Calculated properties

trigonal C3HfTaV (P3m1, #156), neutral Hf vacancy (site 1 of 2), 48 atoms per supercell by DFT (r2SCAN) => avg. 1NN radial relaxation around the defect (+ outward, − inward) 0.038 Å, largest host-atom relaxation distance 0.188 Å
Sc4Ag2ZnAl (R-3m), neutral Ag-on-Al antisite, 32-atom cell by DFT (r2SCAN) (remark: doubtful: the result may have an error that comes from the set-up or the analysis) => avg. 1NN radial relaxation around the defect (+ outward, − inward) 0.012 Å